Q: What does r2SCAN+rVV10 give for CaGaO2Cl in C2/m?
A: The electrons' distance to the next band at their edge is 2.13 eV, the holes' least distance to the next band, among the states near their edge is 0.00 eV, the hole mass in the lightest direction is 2.52 mₑ, the distance from the holes' edge to the other spin's is 0.00 eV and the holes' distance to the next band at their edge is 0.09 eV.